Calculated properties

Formula  Symmetry  System  Theory  Remark  E_form [eV]
TaMo2  P4/mmm  neutral molybdenum-site vacancy (next to 10 Mo and 4 Ta), 24-atom cell, Ta-rich  r2SCAN+rVV10  doubtful: it includes the strain energy of another functional's geometry  3.65
Y2Pt3AlSi4  P-4m2  neutral Pt vacancy (4-fold site), 30-atom cell, from the pure elements  DFT-HSE06  doubtful: it includes the strain energy of another functional's geometry  3.58
Na3Sr2CaSb2Bi  Amm2  neutral antisite strontium on the calcium sublattice, 36-atom cell, from the pure elements  DFT-r2SCAN  -  -0.22
B1 scandium nitride  -  neutral interstitial nitrogen, 32-atom cell, Sc-rich  DFT-PBEsol  -  8.04
Zn6S4SeTe  Cm  neutral Te-on-Zn antisite (site 4 of 6), 36-atom cell, from the pure elements  WC  doubtful: it includes the strain energy of another functional's geometry  3.47
Ga4Al3As7  C2  neutral aluminum-site vacancy (site 1 of 2), 28-atom cell, from the pure elements  DFT (LDA)  doubtful: it includes the strain energy of another functional's geometry  4.04
Cs2Sn2O3  R-3m  neutral cesium-site vacancy (site 1 of 2), 28-atom cell, from the pure elements  DFT-r2SCAN  -  2.98
Ti2Pd3Te8Se2  P3m1  neutral antisite tellurium on the palladium sublattice (site 3 of 3), 45-atom cell, from the pure elements  MACE-MPA-0 (machine-learned potential)  doubtful: it includes the strain energy of another functional's geometry  1.49
Ta3Si2  P4/mbm  neutral tantalum-site vacancy (6-fold site), 30-atom cell, Si-rich  DFT-HSE06  doubtful: it includes the strain energy of another functional's geometry  1.00
AgRhF5  C2/c  neutral F vacancy (site 1 of 3), 28-atom cell, from the pure elements  DFT-r2SCAN  -  3.28
MgCdSTe  I212121  neutral magnesium-site vacancy, 32-atom cell, from the pure elements  r2SCAN+rVV10  -  4.64
Sc3Rh2Ag  P4/mmm  neutral silver-site vacancy, 24-atom cell, from the pure elements  DFT-r2SCAN  doubtful  1.18
BaNi4Ga6  P-6m2  neutral gallium-site vacancy (11-fold site), 33-atom cell, from the pure elements  DFT-HSE06  doubtful: it includes the strain energy of another functional's geometry  2.35
GeSb2S4  R3m  neutral antisite germanium on the sulfur sublattice (site 2 of 4), 28-atom cell, from the pure elements  DFT-r2SCAN  doubtful: it includes the strain energy of another functional's geometry  1.15
RaSr2F6  I4/mmm  neutral radium-site vacancy, 36-atom cell, from the pure elements  r2SCAN+D4  -  14.12
ZnNbF6  P312  neutral interstitial niobium, 24-atom cell, from the pure elements  DFT-r2SCAN  -  0.56
3C-BaOsO3  -  neutral osmium-site vacancy, 35-atom cell, from the pure elements  DFT (LDA)  doubtful  -1.65
In2Ga2PSb3  P3m1  neutral interstitial phosphorus, 32-atom cell, from the pure elements  MS0  doubtful: it includes the strain energy of another functional's geometry  2.18
ordered GeS0.375Te0.625  Cm  neutral tellurium-site vacancy (site 3 of 3), 32-atom cell, from the pure elements  DFT-r2SCAN  doubtful: it includes the strain energy of another functional's geometry  1.82
MgLa2Ni3Sb4  P-4m2  neutral Ni-on-Sb antisite (site 3 of 3), 30-atom cell, from the pure elements  r2SCAN+rVV10  doubtful: it includes the strain energy of another functional's geometry  2.42
ordered InP0.5As0.5  Pm  neutral arsenic-site vacancy (site 1 of 3), 24-atom cell, from the pure elements  DFT-r2SCAN  -  2.79
Ti2VMo5N4  Pmm2  neutral N vacancy (next to 5 Mo and 1 V), 24-atom cell, from the pure elements  DFT-r2SCAN  -  1.34
ZrPtSe4  C2/m  neutral interstitial platinum, 36-atom cell, from the pure elements  rVV10  -  0.65
TaRu5Al4  P-1  neutral aluminum-site vacancy (site 1 of 2), 30-atom cell, from the pure elements  DFT-r2SCAN  -  4.98
Ba2Cu2HfS5  C2/m  neutral sulfur-site vacancy (next to 2 Cu), 30-atom cell, from the pure elements  MACE-MPA-0 (machine-learned potential)  -  2.63
MnAu5Cu  P4/mmm  neutral antisite copper on the gold sublattice (11-fold site), 28-atom cell, from the pure elements  DFT-r2SCAN  doubtful: it includes the strain energy of another functional's geometry  0.22
Mg2Sc3Ag  P4/mmm  neutral hydrogen interstitial defect, 24-atom cell, from the pure elements  DFT-r2SCAN  -  -0.40
HfTa2Nb5N8  P1  neutral antisite niobium on the tantalum sublattice (site 1 of 2), 32-atom cell, from the pure elements  r2SCAN+SOC  doubtful: it includes the strain energy of another functional's geometry  -0.23
Fe2Pd9Ni  P4/mmm  neutral iron-site vacancy, 48-atom cell, from the pure elements  DFT-PBEsol  -  1.63
HfNbN2  Pbcm  neutral antisite niobium on the hafnium sublattice, 32-atom cell, from the pure elements  BEEF-vdW  doubtful: it includes the strain energy of another functional's geometry  1.18
Hf4ZrCN4  I4mm  neutral carbon-site vacancy, 50-atom cell, from the pure elements  optPBE-vdW  doubtful: it includes the strain energy of another functional's geometry  2.05
Hf3VC2As2  P3m1  neutral arsenic-site vacancy (next to 6 Hf), 32-atom cell, from the pure elements  PET-OMAD-S (machine-learned potential)  -  2.54